{"formula": "amorphous InGaZnO₄ (a-InGaZnO₄)", "case": "O atom (bonded to 2 Ga and 2 Zn; 2.63 Å from the defect) at an O vacancy (charge +2; the missing O was bonded to 1 In, 1 Ga and 2 Zn; nearest metals Zn at 1.9 Å, Ga at 2.4 Å, Zn at 2.5 Å, In at 2.6 Å and Ga at 3.4 Å)", "xc": "LAK on r2SCAN geometries", "remark": "such values missed their lab check; a learned potential made the glass; includes a lasting rearrangement of the glass", "NQCC C_Q for ¹⁷O [MHz]": 3.86}